Calculated properties

VNa3K3I8 (space group R-3m)
functional: r²SCAN+U+rVV10
total magnetic moment per atom: 0.20 μ_B/atom

MnTl3Li3Cl8 (space group R-3m)
functional: r²SCAN+U+rVV10
volume: 24.0 Å^3/atom

NpKCs2F6 (space group R-3m)
functional: r²SCAN+U
mean Bader basin volume V_Bader of Cs: 38.6 Å^3
mean Bader basin volume V_Bader of K: 18.3 Å^3
mean Bader basin volume V_Bader of Np: 19.2 Å^3
mean Bader basin volume V_Bader of F: 18.6 Å^3

thiospinel V2CuS4
functional: r²SCAN+SOC
spin-only magnetisation: 0.29 T

TiAl2BaO6 (space group C2/c)
functional: r2SCAN
electron effective mass at 6° from the c axis: 25 m_e
electron effective mass along the b axis: 35 m_e

LuMn2Si2 (space group I4/mmm)
functional: r2SCAN
magnitude of the Mn quadrupole coupling constant: 10.4 MHz
max. NQR freq. (Mn): 3.12 MHz
EFG Vzz (Si): 1.26 ×10²¹ V/m²
EFG asymmetry parameter η at the Si site: 0.00

VBi2Se4 (space group C2/m)
functional: r²SCAN+rVV10
magnetisation μ0M: 0.19 T

SnAgLa (space group P6_3/mmc)
functional: r2SCAN
R(450 nm): 42 %
R(550 nm): 46 %
R(633 nm): 47 %
R(650 nm): 48 %